## monoclinic ordered PbBr₁.₅Cl₀.₅ [C2/m]
r2SCAN + SOC results
electronic band gap at the r2SCAN+SOC level: 2.77 eV

## rhombohedral K₂SrS₂O₈ [R-3m]
r2SCAN + SOC results
electronic band gap at the r2SCAN+SOC level: 6.83 eV

## orthorhombic ScSbTe [Pnma]
r2SCAN + SOC results
electronic band gap at the r2SCAN+SOC level: 0.06 eV

## monoclinic V₂MgO₂F₈ [C2/m]
r2SCAN + SOC results
electronic band gap at the r2SCAN+SOC level: 3.77 eV